When MoFe₂Pt in No. 119 is calculated with r²SCAN, the wavelength (dip in reflectance) is 670 nm and the reflectance (dip in reflectance) is 56 %.
When Cs₃Sc₂Cl₉ in No. 167 is calculated with r²SCAN+rVV10, the electrons per atom (filled shells, Cs 5p) is 6.0, the band centre from the valence band top (filled shells, Cs 5p) is -5.73 eV, the electrons per atom (filled shells, Sc 3d) is 1.5, the electrons per atom (filled shells, Cl 3p) is 5.6 and the band centre from the valence band top (filled shells, Cl 3p) is -1.19 eV.